| Compound | Space group | Case | Method | Atomic volume [A^3/atom] |
|---|---|---|---|---|
| As4Se3 | R-3m | at 4.5 GPa | DFT-LDA | 19.9 |
| CdAs2 | I4122 | - | AM05 | 24.7 |
| orthorhombic LiNO2 | Imm2, no. 44 | - | r2SCAN meta-GGA | 9.9 |
| AlSnCu | Ima2 | - | r²SCAN+SOC | 17.3 |